First-principles data

- rhombohedral MgCoO<sub>3</sub> (0001) (R-3, rhombohedral), 18.0 Å thick: HSE03 calculated band gap 1.1 eV
- tetragonal Cs<sub>2</sub>NiBr<sub>5</sub> (100) (I4mm, tetragonal), 7.5 Å thick: r2SCAN+rVV10 net magnetic moment 0.1 μB per atom